Simulation summary

Zr$_6$ZnAg in Pm$\bar{3}$ by GGA-PBEsol → Poisson's ratio (Hill average) 0.301, longitudinal speed of sound in a polycrystal 4.844 km/s, transverse speed of sound in a polycrystal 2.587 km/s, elastic Debye temperature 315.8 K
beta-GaS in P63/mmc, +1% uniaxial strain along [11-20] by optB88-vdW (remark: without LO-TO splitting) → highest zone-center phonon frequency 354 cm-1; vs observed: unstrained GaS (β, P63/mmc): highest zone-centre phonon = 360.7 cm⁻¹ (298 K, A1g mode, Raman)
LiSeS$_7$ in Cm by r2SCAN+D3(BJ) (remark: without LO-TO splitting) → highest zone-center phonon frequency 702 cm-1
LaGaSe$_2$ in P2$_1$ by MACE-MPA-0 (machine-learned potential) → lowest optical phonon at the zone centre (negative if imaginary) 49.58 cm⁻¹
Mg2Pd3Sb in P-3m1 by OFR2 → density of states within about 0.2 eV of the Fermi level 0.346 states/eV per atom
HfTaGe in Fmmm by GGA-PBEsol → longitudinal speed of sound in a polycrystal 4.863 km/s, transverse speed of sound in a polycrystal 2.854 km/s, elastic Debye temperature 362.9 K
Ti$_6$In$_2$ON in Fm$\bar{3}$m by LDA (VWN) → net magnetic moment 0.00 μB/atom
Pd$_2$Al in Cmc2$_1$ by r2SCAN-L → density of states within about 0.2 eV of the Fermi level 0.312 states/eV per atom
BaIn$_2$Te$_2$Se$_2$ in C2 by HSE → volume 35.2 Å³/atom
MgCdCu4O6 in Pmm2 by MACE-MPA-0 (machine-learned potential) → shear modulus (Hill average) 33.50 GPa, Young's modulus (Hill average) 87.63 GPa, highest zone-centre vibration of the computed cell 511.1 cm⁻¹, energy of mixing from MgCu2O3 and CdCu2O3 in the Pmmn structure 7.585 meV/atom, Poisson's ratio (Hill average) 0.308, longitudinal speed of sound in a polycrystal 4.508 km/s
CsScCdI6 in P312 by HSE → calculated band gap 3.17 eV
TiSn3Se8 in P2/m by LDA (VWN) → density of states within about 0.4 eV of the Fermi level 0.327 states/eV per atom
SrSn$_2$S$_3$ in I4/mmm by GGA-PBEsol (remark: without LO-TO splitting) → highest zone-center phonon frequency 228 cm-1
rutile-type ruthenium dioxide, under uniaxial strain of +0.5% in the [100] direction by GFN1-xTB (tight binding) → energy relative to the unstrained cell 0.129 meV/atom, uniaxial stress, positive in tension 0.638 GPa
TaSi in Cmcm by HSE → lowest optical phonon at the zone centre (negative if imaginary) 146.7 cm⁻¹
MgCu$_2$In in Fm$\bar{3}$m by HSE → formation energy -0.15 eV/atom
Ta$_7$Cr in Cmmm by HSE → formation energy 0.14 eV/atom
Hf2Si3Ge5 in R3m by HSE → calculated smallest direct gap 0.713 eV
WVN in P3m1 by HSE → lowest optical phonon at the zone centre (negative if imaginary) 164.5 cm⁻¹
K$_4$Au$_4$SeS$_3$ in Pm by HSE → calculated band gap 2.96 eV
TiTaN2 in Pmmn, on the lattice of TiMoN2 by WC → density of states within about 0.2 eV of the Fermi level 0.359 states/eV per atom
Li2InAlSe2S2 in C2 by MACE-MPA-0 (machine-learned potential) → lowest optical phonon at the zone centre (negative if imaginary) 77.99 cm⁻¹
MnTiNbAu in Cmm2 by GGA-PBEsol → calculated band gap 0.00 eV
NaSrSCl in R3m by r²SCAN → density 2.833 g/cm³, mean distance to the nearest neighbour 2.910 Å, lattice constant a 4.249 Å, lattice constant c 20.03 Å, mean distance from the Na site to its 6 nearest neighbours 2.974 Å
L12 Ni$_3$Ga by HSE → density of states within about 0.2 eV of the Fermi level 0.249 states/eV per atom, spin polarisation near the Fermi level 7.80 %, largest spin moment on one atom 0.513 μB
Sc$_2$Ti$_3$Ir in R$\bar{3}$m by r²SCAN → net magnetic moment 0.71 μB/atom
CdSbO$_2$I in P2$_1$/m by GGA-PBEsol → lattice constant a 6.818 Å, lattice constant b 4.036 Å, lattice constant c 7.637 Å, density 6.388 g/cm³, mean distance to the nearest neighbour 2.273 Å, β of the conventional cell 103.5 °
TiPdAu$_2$ in Pmmn by DFT-LDA (remark: doubtful: it includes the strain energy of another functional's geometry) → formation energy -0.50 eV/atom
CaBi$_2$SnO$_6$ in R3, under uniaxial strain of +1% in the [11$\bar{2}$0] direction by MACE-MPA-0 (machine-learned potential) → volume 15.3 Å³/atom
LuClI$_2$ in P2$_1$/m by r2SCAN+D3(BJ) → formation energy -2.02 eV/atom
MgZrAuAg in F$\bar{4}$3m by r²SCAN → volume 18.7 Å³/atom
InAlTe$_3$ in P2$_1$/m, +3.6% shear, axes [010] and [001] by rVV10 (remark: without LO-TO splitting) → highest zone-center phonon frequency 370 cm-1